Simulation summary

At the optB88-vdW//rev-vdW-DF2 level, cyclo[C(CHCH<sub>2</sub>)CHCHCHCH](ads) + O(ads) → cyclo[C(CHCH)CHCHCHCH](ads) + OH(ads) on Mo(110) (remark: not checked against measurements) shows a reaction energy (each species adsorbed separately) of 0.79 eV.
At the rev-vdW-DF2 level, the reaction Ru(cyclo[CH2CHCHCHCHCH])(cymene)* → Ru(cymene)* + cyclo[CH2CHCHCHCHCH]* on Ru(10-15) (cymene: p-cymene) (remark: this method puts whole depositions too far uphill) shows a reaction energy (each species adsorbed separately) of -0.61 eV.